When the recoil ejection of SiF2 from the surface of rearranged form of amorphous Si3N4 with NH2 and NH, then modified (added HF: 6.9 per nm²) (kick along the outward normal to the group SiF2 as a whole, which has 2 Si-N bonds to the surface and whose Si lies 3.41 Å below the highest atom, 1.16 nm² cell at 0 K, one trajectory after a recoil of 14.59 eV, the departing fragment being the kicked atoms with any ligands that hung on them, less any that have broken away) is calculated with r²SCAN molecular dynamics (remark: a learned potential made the glass), the peak restoring force F_max on the ejecting fragment is 7.91 eV/Å and the height of the departing fragment above its starting position at the greatest restoring force is 1.00 angstrom.

We ran transition-state theory on RPBE with r²SCAN+rVV10's prefactor on Cu_1 on Ag(110) (remark: the same calculation in r2SCAN+rVV10 missed its lab check on barriers) and found that its site-to-site jump frequency per path along the easiest direction at 25 °C is 2.9e+08 s⁻¹, its site-to-site jump frequency per path along the easiest direction at 100 °C is 1.7e+09 s⁻¹, its site-to-site jump frequency per path along the easiest direction at 250 °C is 1.4e+10 s⁻¹ and its site-to-site jump frequency per path along the easiest direction at 400 °C is 4.2e+10 s⁻¹.

When a Zn atom (bonded to 4 O; 3.45 Å from the defect) at an O vacancy holding two H (charge +2; as one H on metal and a hydroxyl; the missing O was bonded to 4 Zn; nearest metals Zn at 1.9 Å, Zn at 2.0 Å, Zn at 2.2 Å, Zn at 2.4 Å and Zn at 2.7 Å) in amorphous oxide of In and Zn in the atomic ratio 1:5 is calculated with r²SCAN (remark: not checked against measurements; a learned potential made the glass; without the cell's charged background, about 0.2 eV higher per unit of positive charge; with the core hole its sign may differ), the initial-state Zn 1s binding energy relative to the average for zinc in the defect-free film is -0.11 eV and the change in the atom's initial-state Zn 1s binding energy on introducing the defect is -0.01 eV.

When a Ga atom (bonded to 5 O; to 4 O without the defect; 3.58 Å from the defect) at interstitial H (charge -1; as H on metal; nearest metals Ga at 1.6 Å, In at 2.1 Å, Zn at 2.9 Å, Zn at 3.4 Å and Zn at 3.4 Å) in amorphous In-Ga-Zn oxide (In:Ga:Zn = 1:2:1) is calculated with HSE06 on r²SCAN geometries (remark: such values missed their lab check; a learned potential made the glass; usually not the lowest form at this charge; includes a lasting rearrangement of the glass; the sign means little, as η is near 1), the ⁷¹Ga C_Q is -16.6 MHz.